## monoclinic HfO2 (P21/c), interstitial Cu, net spin 0 μB at charge +3 and 1 μB at charge +2
DD-r²SCAN results
remark: such values missed their lab check
relaxation energy in charge state +3, from the equilibrium geometry of charge state +2: 1.04 eV
HR factor, q = +3, starting at the q = +2 geometry: 21
1D effective phonon energy ħΩ, charge +3, +3/+2 CCD: 43 meV
relaxation energy in charge state +2, from the equilibrium geometry of charge state +3: 1.15 eV
HR factor, q = +2, starting at the q = +3 geometry: 24
1D effective phonon energy ħΩ, charge +2, +3/+2 CCD: 42 meV

## diamond cubic Si (Fd-3m), scandium at a substitutional site (ScSi), spin-polarized, total moment 0 μB at charge state +1 and 1 μB at charge state 0, not the lowest-energy structure but a metastable one at charge state 0
DFT-HSE06 results
remark: it has rearranged away from the named sites; such values missed their lab check
relaxation energy in charge state +1, from the equilibrium geometry of charge state 0: 0.08 eV
HR factor, q = +1, starting at the q = 0 geometry: 3.2
1D effective phonon energy ħΩ, charge +1, +1/0 CCD: 25 meV
relaxation energy in charge state 0, from the equilibrium geometry of charge state +1: 0.07 eV
HR factor, q = 0, starting at the q = +1 geometry: 3.1
1D effective phonon energy ħΩ, charge 0, +1/0 CCD: 24 meV

## quartz (SiO2) (P3221), iron substitutional on silicon (FeSi), μ_tot(q = -1) = 5 μB, μ_tot(q = -2) = 4 μB
DFT-r2SCAN results
remark: such values missed their lab check
relaxation energy in charge state -1, from the equilibrium geometry of charge state -2: 1.18 eV
HR factor, q = -1, starting at the q = -2 geometry: 28
1D effective phonon energy ħΩ, charge -1, -1/-2 CCD: 34 meV
relaxation energy in charge state -2, from the equilibrium geometry of charge state -1: 0.98 eV
HR factor, q = -2, starting at the q = -1 geometry: 24
1D effective phonon energy ħΩ, charge -2, -1/-2 CCD: 31 meV

## beta-Si3N4 (P63/m), Si on N's site next to a vacancy of N, on the N site with 3 Si neighbours at a mean 1.73 Å and the N site with 3 Si neighbours at a mean 1.74 Å, net spin 1 μB at charge +1 and 0 μB at charge 0, in a metastable form at charge 0
DFT-r2SCAN results
remark: such values missed their lab check
relaxation energy in charge state +1, from the equilibrium geometry of charge state 0: 0.87 eV
HR factor, q = +1, starting at the q = 0 geometry: 15
1D effective phonon energy ħΩ, charge +1, +1/0 CCD: 49 meV
relaxation energy in charge state 0, from the equilibrium geometry of charge state +1: 0.92 eV
HR factor, q = 0, starting at the q = +1 geometry: 15
1D effective phonon energy ħΩ, charge 0, +1/0 CCD: 53 meV